Compound	Space group	System	Theory	Result
HgKSb	P6₃/mmc, #194	-3% uniaxial strain along [1-100]	DFT-PBE	energy relative to the unstrained cell 4.046 meV/atom; uniaxial stress, positive in tension -1.287 GPa
Mo₃W₂Nb	Cmm2, #35	-1.5% biaxial strain in the (010) plane	DFT (r2SCAN)	longest distance from Mo to its first shell of neighbours 3.219 Å; strain normal to the (010) plane 1.261 %